Simulation summary

1. bare amorphous InGaZnO₄ substrate, surface In atom (bonded to 3 O, and to F of the adsorbate; 0.7 Å below the adsorbate-free surface's top heavy atom) beside reacted NF3 (split into NO (with O from the slab, on O), F (on In and Zn) and 2 × F (on Ga)), at a coverage of 0.86/nm²: r²SCAN ΔSCF on r²SCAN+rVV10 geometries (remark: its lab check passed, but had no case like this; one small patch, and a learned potential made the glass; other products may be lower) E_B(In 3d5/2) − E_B(substrate In 3d5/2) 0.85 eV, initial-state component of the In 3d5/2 binding energy shift with respect to the substrate line 0.59 eV, final-state term of ΔE_B(In 3d5/2) relative to the substrate peak 0.26 eV